Within HSE06-D3(BJ)//r2SCAN+rVV10, the reaction Hf-N-H* + WF6 → Hf-N-WF5* + HF (next cycle's ligand exchange; following N-H* + HfCl4 → N-HfCl3* + HCl and then N-HfCl3* + NH3 → N-HfCl2(NH2)* + HCl and then N-HfCl2(NH2)* + NH3 → N-HfCl(NH2)2* + HCl and then N-HfCl(NH2)2* + NH3 → N-Hf(NH2)3* + HCl; the grafted Hf is bonded to one N and two NH2 of the surface) on (0001) surface of β-Si$_{3}$N$_{4}$ covered by 6.0 NH$_{2}$ and 6.0 NH per nm² (1.50 nm² cell) (remark: r2SCAN+rVV10 missed its lab check on barriers; other bonds change too) is found to have an activation energy from an intermediate of 0.94 eV, an E$_{TS}$ relative to separated reactants of -1.53 eV and a backward barrier from an intermediate of 0.96 eV.

Within PBEsol, Hf$_{0.5}$Zr$_{0.5}$O$_{2}$:Ti (Pca2₁, Ti on 6.25% of cation sites) ((001) film at -1% biaxial strain, one quasi-random Hf15Zr15Ti2O64 cell) (remark: not checked against measurements) is found to have a ⟨ε^S⟩, static relative permittivity of 25.2, an ε$_{⊥}$ (static, normal to the film plane, fixed strain) of 25.9, a mean optical dielectric constant of 5.48, a long-axis (a) static dielectric constant, strain-clamped of 22.2, an ε$_{b}$ at fixed strain (static) of 27.6 and a static dielectric constant along the polar c axis at fixed strain of 25.9.